Simulation summary

bare, unpassivated (110) RuAl, surface Ru atom (bonded to 6 Al and 4 Ru, and to 2 C and Co of the adsorbate; 0.3 Å above the adsorbate-free surface's top heavy atom) beside reacted CoCp2 (split into C10H8Co (on Ru) and 2 × H (on Ru)), adsorbed at a surface density of 1.00 × 10¹⁴ per cm² by r2SCAN+rVV10 (remark: other products may be lower) => minimum bond distance r_min(Ru–Al) 2.62 Å, largest bond length d(Ru–Al) 2.80 Å, shortest Ru-Ru bond distance 2.96 Å, longest Ru–Ru bond 3.21 Å, d_min(Ru_surf–C_ads) 2.33 Å, longest Ru–C bond length to the adsorbate 2.34 Å